## α-As₂Te₃, substitutional Se on the Te site, at the 4i position with 3 As nearest neighbours at 2.80 Å on average
DD-RSH-CAM results
remark: this charge state isn't settled
distance from the Se atom to its nearest neighbour, As (charge 0): 2.51 Å
displacement of the Se atom from the lattice site (charge 0): 0.27 Å